{"formula": "regular near-interfacial C-C bond in SiO2-on-4H-SiC model 4 (polar basal planes)", "case": "1.1 Å into the 4H-SiC from interface 1, the Si face, (0001), of 4H-SiC against SiO2, at a site bonded to 1 C + 3 Si", "xc": "HSE06 hybrid DFT", "remark": "one site in one model; the defect moves or rebonds away from this site; this method missed its lab check", "C-13 A_iso for the atom with the most unpaired spin in the +1 charge state [MHz]": 173.8}